orthorhombic Ir5Mn (Cmmm) | rMS-RPBEl (remark: doubtful: it includes the strain energy of another functional's geometry) | formation energy: -0.13 eV per atom
rhombohedral InZnPd4Sc2 (R-3m) | PBEsol | formation energy: -0.81 eV per atom
monoclinic GaIn2P2Sb (Cm) | r2SCAN+SOC (remark: doubtful: it includes the strain energy of another functional's geometry) | formation energy: -0.31 eV per atom
hexagonal Co6Ge2Si (P-62m) | optB88-vdW (remark: doubtful: it includes the strain energy of another functional's geometry) | formation energy: -0.14 eV per atom
monoclinic Sc6Te3SeS2 (C2/m) | r2SCAN+SOC (remark: doubtful: it includes the strain energy of another functional's geometry) | formation energy: -1.68 eV per atom
IrSbTe (Pca21) | LDA (remark: doubtful: it includes the strain energy of another functional's geometry) | formation energy: -0.30 eV per atom
Hf3PtSe8 (C2/m) | r2SCAN+D3(BJ)-ATM | formation energy: -1.24 eV per atom
monoclinic HgCu2SiS3Se (Cm) | r2SCAN+D3(BJ) | formation energy: -0.50 eV per atom
monoclinic ordered HgSe0.2Te0.8 (Cm) | r2SCAN+SOC (remark: doubtful: it includes the strain energy of another functional's geometry) | formation energy: -0.23 eV per atom
monoclinic Cu2CsCl2I (P2_1/m) | HSE06 | formation energy: -1.10 eV per atom
orthorhombic Pb2GeO4 (Fddd) | SevenNet-0 (machine-learned potential) | formation energy: -1.43 eV per atom
monoclinic HgRbSbSe3 (P2_1/c) | PBEsol | formation energy: -0.53 eV per atom
BaCaAl4Se4Te4 (C222) | PBEsol | formation energy: -1.00 eV per atom
MgCeSn2 (I-42m) | HSE06 (remark: doubtful: it includes the strain energy of another functional's geometry) | formation energy: -0.80 eV per atom
hexagonal GaMn3Hf2 (P6_3/mmc) | r²SCAN | formation energy: -0.15 eV per atom
cubic ZnSr2SeO6 (Fm-3m) | BLYP+D3(BJ) | formation energy: -1.91 eV per atom
monoclinic Cu2SbPS6 (Cm) | LDA | formation energy: -0.25 eV per atom
tetragonal AlCo2Si (P4/mmm) | LDA (remark: doubtful: it includes the strain energy of another functional's geometry) | formation energy: -0.69 eV per atom
LiCu2Si (Fm-3m) | HSE06 (remark: doubtful: it includes the strain energy of another functional's geometry) | formation energy: -0.23 eV per atom
monoclinic Au2Sc2Ba2TeSe5 (Pm) | r²SCAN | formation energy: -1.54 eV per atom
trigonal Mo2WTaC4 (P3m1) | PBEsol | formation energy: -0.24 eV per atom
triclinic AlScGa2In4O12 (P1) | MACE-MPA-0 (machine-learned potential) | formation energy: -2.13 eV per atom
orthorhombic VCa3N3 (Cmcm) | MACE-MPA-0 (machine-learned potential) | formation energy: -1.06 eV per atom
PbNbF6 (Fm-3m) | PET-MAD-S 1.6 (machine-learned potential) | formation energy: -2.95 eV per atom
Ti2MoGe2Si4 (C222) | PET-OMat-S (machine-learned potential) | formation energy: -0.44 eV per atom
rhombohedral PtSn3S8 (R-3m), nanosheet, layer count 1 | rev-vdW-DF2 | formation energy: -0.45 eV per atom
tetragonal SnScY (P4/nmm) | HSE06 (remark: doubtful: it includes the strain energy of another functional's geometry) | formation energy: -0.79 eV per atom
monoclinic PtLi3NaO4 (Cm) | HSE06 | formation energy: -1.29 eV per atom
orthorhombic CdZn7Cs2P2As4 (Fmm2) | WC (remark: doubtful: it includes the strain energy of another functional's geometry) | formation energy: -0.26 eV per atom
Cu4Ge2Se5S (P1) | r²SCAN | formation energy: -0.31 eV per atom
monoclinic GaAlIn2ScN5 (Cm) | RPA@r2SCAN | formation energy: -0.74 eV per atom
Ta3Te5Se (Cm) | MACE-MPA-0 (machine-learned potential) (remark: doubtful: it includes the strain energy of another functional's geometry) | formation energy: -0.46 eV per atom